Simulation summary

DFT (r2SCAN) run on Al-terminated CsCl-type NiAl(100) with 3.8 O atoms per nm², deposited at random and annealed, mean of 2 realizations, slab cross-section 131 Å² (remark: not checked against measurements) finished: k∥-conserving fraction of electron reflection = 0.28, fraction of electron reflection that is interband = 0.14